First-principles data

We ran scalar-relativistic PBE0 on an isolated pair of neutral O and F atoms (lowest electronic state found, relative to the separate atoms) (remark: not checked against measurements) and found that its V(r = 0.8 Å) is 22.64 eV, its V(r = 0.9 Å) is 9.583 eV, its V(r = 1 Å) is 2.882 eV, its V(r = 1.1 Å) is -0.414 eV and its V(r = 1.2 Å) is -1.874 eV.